Q: What does BEEF-vdW on rescaled rev-vdW-DF2 geometries give for Si-terminated tetragonal MoSi2(112) with Sc substituted for one first-layer Si atom (remark: the same calculation in rev-vdW-DF2 missed its lab check on pure metals)?
A: The energy to replace one silicon atom with scandium using the elemental solids as reservoirs is -1.02 eV and the segregation energy relative to the equivalent site 4.4 Å below the surface (negative if this site is favored) is -1.92 eV.

Task: estimate the BEEF-vdW on rescaled rev-vdW-DF2 geometries result for Br substituting for one Si atom 5.4 Å below the Si-terminated (021) surface of TiSi2 in the C49 structure (axis setting a < c < b) (remark: the same calculation in rev-vdW-DF2 missed its lab check on pure metals; the real surface would probably be partly covered by its own adatoms).
Answer: energy to replace one silicon atom with bromine, referred to gaseous HBr less half a molecule of H2 and to solid silicon 3.21 eV